Simulation summary

amorphous indium-zinc oxide (1:1 In:Zn), O atom (neighbours Zn at 1.94 Å (which has 4 O), In at 2.09 Å (5 O), In at 2.24 Å (6 O), Zn at 2.27 Å (4 O); 1.68 Å from the defect) at an O vacancy (charge +2; the missing O was bonded to 1 In and 3 Zn; nearest metals Zn at 1.9 Å, In at 2.1 Å, Zn at 2.2 Å, Zn at 3.1 Å and Zn at 3.2 Å) by LAK on r2SCAN geometries (remark: such values missed their lab check; a learned potential made the glass) -> ¹⁷O quadrupolar coupling constant C_Q 2.80 MHz, EFG tensor asymmetry 0.30
gas-phase reaction MoCpEt(CO)3 + NH3 → MoCp(NH2)(CO)3 + C2H6 by transition-state theory on CCSD(T)//PBE0-D3(BJ) (remark: not checked against measurements; the barrier from the reactants' complex may be much higher) -> log10 of the pseudo-first-order rate coefficient (s⁻¹) at 200 °C under 100 Pa of the co-reactant -22.9, log10 of the pseudo-first-order rate coefficient (s⁻¹) at 300 °C under 100 Pa of the co-reactant -18.4, log10 of the pseudo-first-order rate coefficient (s⁻¹) at 400 °C under 100 Pa of the co-reactant -15.2
gas-phase reaction Hf(CH3O)(MeCp)2(CH3) + SiH3NHSiH3 → Hf(N(SiH3)2)(CH3O)(MeCp)(CH3) + MeCpH, second reactant: a molecular model of an imide bridge; surface modeled: silicon nitride; MeCpH: 1-methylcyclopentadiene by transition-state theory with Eckart tunneling on r2SCAN-D4//ωB97X-D3(BJ) (remark: not checked against measurements) -> log10 of the high-pressure-limit rate constant (cm³ molecule⁻¹ s⁻¹) at 100 °C -30.3, log10 of the high-pressure-limit rate constant (cm³ molecule⁻¹ s⁻¹) at 200 °C -27.4, log10 of the high-pressure-limit rate constant (cm³ molecule⁻¹ s⁻¹) at 300 °C -25.5, log10 of the high-pressure-limit rate constant (cm³ molecule⁻¹ s⁻¹) at 400 °C -24.1
gaseous CaI, name: calcium monoiodide by ωB97M-V without VV10//ωB97X-D3(BJ) (remark: not checked against measurements) -> α_iso (static, electronic) 21.7 Å3
amorphous SiO₂ surface with an OH density of 4.1 nm⁻², reaction O-[C5H15N2Si]* + Hf(NMe2)4 → O-Hf(NMe2)3* + [C5H15N2Si]NMe2 (Hf(NMe2)4 = tetrakis(dimethylamido)hafnium) at a full inhibitor layer of tris(dimethylamino)(methyl)silane (bound by SiMe(NMe2)3 + H* → SiC5H15N2* + C2H7N; 1.4 per nm²), supercell area 1.45 nm², p_gas = 10 Pa by transition-state theory on r2SCAN+rVV10 (remark: not checked against measurements; from a constrained structure, not a true saddle; one patch of a glass that a learned potential made; the slab has a lower form; the true top may be higher; with estimated vibrations) -> log10 of the prefactor of the reaction from the adsorbed state in s⁻¹ at 250 °C 9.6, base-10 logarithm of the unimolecular rate constant from the adsorbed state in s⁻¹ at 250 °C -5.1
Mo vacancy on Si-terminated A15 Mo3Si(110), lowest-energy termination, no surface reconstruction by RPBE (remark: not checked against measurements; uses lower magnetic states in which it wasn't relaxed) -> effective formation energy with chemical potentials set by the stoichiometric bulk crystal at 300 °C 1.57 eV
interstitial Ti in amorphous TaC, largest interstitial voids as initial sites, relaxed, arithmetic mean over sites by PBEsol on r2SCAN geometries (remark: the same calculation in r2SCAN missed its lab check; a learned potential made the glass; the glass settled further at some sites; other atoms move most in some hops; single hops understate the barrier to diffusion) -> smallest single-jump activation barrier 2.36 eV, saddle-point solution energy of the lowest-barrier hop vs. bulk Ti -0.21 eV
extra O atom at an interstitial site in a stack of amorphous HfO₂ between Ti₃AlC(001) electrodes, in the electrode, 4.0 Å from interface 1, 7.2×10¹³ cm⁻² by PBEsol (remark: one site in one model; the oxide holds a little charge at the Fermi level; only its sign was checked against measurements) -> ΔSBH for electrons (positive = increase in effective work function) 0.00 eV
4H-SiC (P6₃mc), Fe dopant on a Si site, 4H, Si(h) site, charge state -1, 5 unpaired electrons, free-carrier scattering neglected, defect concentration 1×10²⁰ cm⁻³ by PBEsol (partly with r2SCAN force constants) + T-matrix and Boltzmann transport (remark: the same calculation in r2SCAN missed its lab check on dopants that give free carriers; the defect's scattering is probably a little low; leaves out scattering by the defect's spin or reorientation) -> in-plane (⊥ c) lattice thermal conductivity at 300 K 225 W/m-K, lattice contribution to the thermal conductivity in the c direction at 300 K 201 W/m-K
bare α-Al2O3(0001), Si atom (bonded to 4 Cl) of intact adsorbed SiCl4, coverage 0.73 per nm² by r2SCAN ΔSCF on r2SCAN+rVV10 geometries (remark: its lab check passed, but had no case like this; at best metastable, as a reacted form is lower) -> Si 2p3/2 BE (vs. E_vac of the adsorbate-free surface, one-point calibration to experiment) 109.88 eV
polar orthorhombic Hf₀.₅Zr₀.₅O₂(001) thin film (space group Pca2_1) with silicon-terminated CoSi₂(001) top and bottom electrodes shorted together, 8 cation planes thick, ordered alloy, fluorite-type CoSi2 strained to fit the film, abrupt single-domain model, polarization counted from cubic fluorite, with 1 O removed for each outermost cation at its top interface, polarized toward the top interface by r2SCAN+rVV10 (remark: not checked against measurements; the electrode is strained by up to 5.1%) -> shift in the top-electrode electron injection barrier, referenced to the stoichiometric interface -1.07 eV
SnS-type SnTe monolayer, biaxially strained by -1%, initialized in a polar state and then relaxed by HSE06 on r2SCAN+rVV10 geometries (remark: not checked against measurements) -> computed bandgap 0.91 eV